Computed values

When a complex of silicon on the hafnium site and nitrogen on the oxygen site in ordered Hf0.5Zr0.5O2 (space group Pc, #7) (polar orthorhombic phase, Hf and Zr in alternate (001) planes, charge -1, at a 4-fold site of O, C1 symmetry, atom: the defect's N, with 1 Si, 2 Zr, 1 Hf and 6 O as neighbours) is calculated with DFT-r2SCAN, the on-site force constant along the stiffest axis (all other atoms fixed) is 39.5 eV/Å², the middle eigenvalue of the on-site force-constant matrix with all other atoms held fixed is 15.5 eV/Å² and the lowest eigenvalue of the single-atom Hessian (all other atoms frozen) is 12.7 eV/Å². We ran DFT-r2SCAN on a complex of silicon on the aluminum site and nitrogen on the oxygen site in θ-Al2O3 (space group C2/m, #12) (charge 0, at a 4-fold site of O, Cs symmetry, atom: the defect's Si, with 1 N and 3 O as neighbours) and found that its on-site force constant along the stiffest axis (all other atoms fixed) is 46.3 eV/Å², its middle eigenvalue of the on-site force-constant matrix with all other atoms held fixed is 41.3 eV/Å² and its lowest eigenvalue of the single-atom Hessian (all other atoms frozen) is 34.4 eV/Å². When a complex of a hydrogen interstitial and boron on the beryllium site in α-BeO (charge -4, C1 symmetry, atom: the defect's B, with 1 H, 1 O and 5 Be as neighbours) is calculated with DFT-r2SCAN (remark: the structure may be metastable in r2SCAN), the on-site force constant along the stiffest axis (all other atoms fixed) is 43.1 eV/Å², the middle eigenvalue of the on-site force-constant matrix with all other atoms held fixed is 26.1 eV/Å² and the lowest eigenvalue of the single-atom Hessian (all other atoms frozen) is 24.7 eV/Å². When magnesium on the zirconium site in m-ZrO2 (charge 0, C1 symmetry, atom: the defect's O, with 1 O, 2 Zr and 1 Mg as neighbours) is calculated with DFT-r2SCAN, the on-site force constant along the stiffest axis (all other atoms fixed) is 24.1 eV/Å², the middle eigenvalue of the on-site force-constant matrix with all other atoms held fixed is 15.4 eV/Å² and the lowest eigenvalue of the single-atom Hessian (all other atoms frozen) is 4.78 eV/Å². When a complex of nitrogen on the phosphorus site and magnesium on the indium site in cubic InP (space group F-43m, #216) (charge -1, C3v symmetry, atom: the defect's Mg, with 1 N and 3 P as neighbours) is calculated with DFT-r2SCAN, the on-site force constant along the stiffest axis (all other atoms fixed) is 7.46 eV/Å², the middle eigenvalue of the on-site force-constant matrix with all other atoms held fixed is 5.34 eV/Å² and the lowest eigenvalue of the single-atom Hessian (all other atoms frozen) is 5.27 eV/Å². When a complex of a fluorine interstitial and sulfur on the carbon site in 4H-SiC (space group P63mc, #186) (4H polytype, charge +1, Cs symmetry, atom: the defect's F, with 3 Si, 1 S and 5 C as neighbours) is calculated with DFT-r2SCAN (remark: further local modes may be missing), the on-site force constant along the stiffest axis (all other atoms fixed) is 14.1 eV/Å², the middle eigenvalue of the on-site force-constant matrix with all other atoms held fixed is 14.0 eV/Å² and the lowest eigenvalue of the single-atom Hessian (all other atoms frozen) is 13.6 eV/Å². When oxygen at a substitutional site in α-Ge (at the measured lattice, charge -1, C2v symmetry, atom: the defect's O, with 2 Ge as neighbours) is calculated with DFT-r2SCAN, the on-site force constant along the stiffest axis (all other atoms fixed) is 22.9 eV/Å², the middle eigenvalue of the on-site force-constant matrix with all other atoms held fixed is 3.39 eV/Å² and the lowest eigenvalue of the single-atom Hessian (all other atoms frozen) is 0.56 eV/Å². We ran DFT-r2SCAN on a complex of beryllium on the gallium site and an arsenic antisite on the gallium site in cubic GaAs (charge 0, Cs symmetry, atom: the defect's Be, with 4 As as neighbours) and found that its on-site force constant along the stiffest axis (all other atoms fixed) is 7.23 eV/Å², its middle eigenvalue of the on-site force-constant matrix with all other atoms held fixed is 7.07 eV/Å² and its lowest eigenvalue of the single-atom Hessian (all other atoms frozen) is 6.22 eV/Å². When a complex of silicon on the yttrium site and fluorine on the oxygen site in C-type Y2O3 (charge -1, C1 symmetry, atom: the defect's Si, with 2 O as neighbours) is calculated with DFT-r2SCAN, the on-site force constant along the stiffest axis (all other atoms fixed) is 24.6 eV/Å², the middle eigenvalue of the on-site force-constant matrix with all other atoms held fixed is 19.1 eV/Å² and the lowest eigenvalue of the single-atom Hessian (all other atoms frozen) is 4.32 eV/Å². When boron on the gallium site in wurtzite GaN (space group P63mc, #186) (charge +1, C3v symmetry, atom: the defect's B, with 3 N as neighbours) is calculated with DFT-r2SCAN, the on-site force constant along the stiffest axis (all other atoms fixed) is 25.7 eV/Å², the middle eigenvalue of the on-site force-constant matrix with all other atoms held fixed is 24.9 eV/Å² and the lowest eigenvalue of the single-atom Hessian (all other atoms frozen) is 14.4 eV/Å². When a complex of a nitrogen vacancy and beryllium on the aluminum site in 2H-AlN (charge +2, Cs symmetry, atom: the defect's Be, with 3 N as neighbours) is calculated with DFT-r2SCAN, the on-site force constant along the stiffest axis (all other atoms fixed) is 15.8 eV/Å², the middle eigenvalue of the on-site force-constant matrix with all other atoms held fixed is 14.9 eV/Å² and the lowest eigenvalue of the single-atom Hessian (all other atoms frozen) is 10.2 eV/Å². When a complex of silicon on the germanium site and gallium on the germanium site in rutile GeO2 (charge -1, C2v symmetry, atom: the defect's Si, with 6 O as neighbours) is calculated with DFT-r2SCAN, the on-site force constant along the stiffest axis (all other atoms fixed) is 34.5 eV/Å², the middle eigenvalue of the on-site force-constant matrix with all other atoms held fixed is 26.6 eV/Å² and the lowest eigenvalue of the single-atom Hessian (all other atoms frozen) is 15.9 eV/Å². When a complex of a hydrogen interstitial and molybdenum on the tungsten site in 2H-WSe2 (2H polytype, at the measured lattice, charge +1, Cs symmetry, atom: the defect's H, with 3 W as neighbours) is calculated with DFT-r2SCAN, the on-site force constant along the stiffest axis (all other atoms fixed) is 6.76 eV/Å², the middle eigenvalue of the on-site force-constant matrix with all other atoms held fixed is 6.70 eV/Å², the lowest eigenvalue of the single-atom Hessian (all other atoms frozen) is 2.31 eV/Å² and the decrease in harmonic zero-point energy on replacing hydrogen with deuterium is 63 meV.